DFT results

pristine InAs(110), surface As atom (bonded to 3 In, and to Ti of the adsorbate; 0.4 Å below the adsorbate-free surface's top heavy atom) beside the adsorbed product of the step TiCl4 → TiCl3* + Cl*, coverage 0.64 per nm² / HSE06 ΔSCF on r2SCAN+rVV10 geometries (remark: its lab check passed, but had no case like this; its calibration, in a metal, may not carry over; the product may have lower forms) / As 3d5/2 binding energy (referenced to the vacuum level of the adsorbate-free surface, calibrated to one measured line): 45.75 eV